Calculated properties

C2TaZr (space group R-3m, no. 166) | r2SCAN-L | near-Fermi-level density of states (DOS, window half-width ≈ 0.2 eV) 0.287 states/eV per atom | ⟨vF⟩ 7.208 10⁵ m/s
ordered Sn0.5Si0.125Ge0.375 (space group Pmm2, no. 25), +4.5% [001]/[100] shear strain | mBEEF | near-Fermi-level density of states (DOS, window half-width ≈ 0.2 eV) 0.074 states/eV per atom
BaGa2In2 (space group I4/mmm, no. 139), (110) in-plane biaxial strain of +2.4% | HSE06 | near-Fermi-level density of states (DOS, window half-width ≈ 0.2 eV) 0.228 states/eV per atom | elastic strain energy 8.175 meV per atom | average of the two in-plane principal stresses (tension taken as positive) 2.020 GPa
NiAs-type NbS | OFR2 | near-Fermi-level density of states (DOS, window half-width ≈ 0.2 eV) 0.685 states/eV per atom | ⟨vF⟩ 5.340 10⁵ m/s
Sr2PdPtPb6 (space group Amm2) | PBEsol | near-Fermi-level density of states (DOS, window half-width ≈ 0.2 eV) 0.399 states/eV per atom
L12 PdCu3 (space group Pm-3m), at 4.5 GPa | LDA | near-Fermi-level density of states (DOS, window half-width ≈ 0.2 eV) 0.366 states/eV per atom | ⟨vF⟩ 7.138 10⁵ m/s
Ag2BaLaZn2 (space group P-3m1, no. 164) | BLYP | near-Fermi-level density of states (DOS, window half-width ≈ 0.2 eV) 0.720 states/eV per atom
CMn3Zn (space group Pm-3m, no. 221) | WC | near-Fermi-level density of states (DOS, window half-width ≈ 0.2 eV) 0.623 states/eV per atom | spin polarization P close to the Fermi level -56.05 % | largest local magnetic moment (spin contribution) 2.362 Bohr magnetons [lab value: ordered moment 1.6 μB (cubic, for Mn, ferromagnetic cubic phase, between 233 K and 380 K)]